According to SCAN+rVV10, a nanosheet of trigonal Mn1 Se1 Te1 (space group P3m1) (2-layer stack) (remark: doubtful) has an electron work function of 4.80 eV.